First-principles data

C3 Cd2 Hg1 N6 [C2/m, no. 12]; DFT (r2SCAN) (remark: doubtful: the cell and its end members may not have kept one structure); energy of mixing from CdCN2 and HgCN2 in the R-3m structure -0.654 meV/atom